Simulation summary

formula	space group	case	theory	result
Mg$_3$WO$_6$	#146	V$_{O}^{0}$ center, O-rich chemical potentials	DFT (r2SCAN)	E$_{form}$ 6.24 eV
(10-11)-oriented NaInSe$_2$ surface	#166	-	DFT (r2SCAN)	surface energy σ 0.40 J m-2
(001)-oriented LiCaLaWO$_6$ surface	#4	-	DFT (r2SCAN)	ionization potential 5.40 eV
(001)-oriented ZnGa$_4$SnSi$_3$O$_{15}$ surface	#11	-	DFT (r2SCAN)	surface energy σ 0.52 J m-2